| formula | functional | volume [Å³ per atom] |
|---|---|---|
| spinel Ga2O4Zn | r²SCAN+rVV10 | 10.2 |